Calculated properties

At the LAK on r²SCAN geometries level, an In atom (bonded to 5 O; 3.90 Å from the defect) at interstitial H (charge +1; as a hydroxyl; nearest metals Zn at 2.5 Å, In at 2.8 Å, In at 2.8 Å, Ga at 3.0 Å and In at 3.1 Å) in amorphous InGaZnO4 cooled from the melt at 270 K/ps (remark: such values missed their lab check, which had only other elements; a learned potential made the glass) shows a ¹¹⁵In NQCC (C_Q) of -215 MHz.

At the r²SCAN-D4//PBE0-D3(BJ) level, the gas-phase reaction SiCl3OCH(CH2N(CH3)2)(CH3) → SiCl3OCH(CH2NCH3)(CH3) + CH3 (remark: not checked against measurements) shows an enthalpy change for the reaction at 298 K of 274.9 kJ/mol.